{"formula": "trigonal Cd2PCl", "sg": "P3m1", "xc": "HSE06", "theoretical E_gap [eV]": 0.00}
{"formula": "trigonal Zn2HgS2Se", "sg": "P3m1", "xc": "vdW-DF", "theoretical E_gap [eV]": 0.00}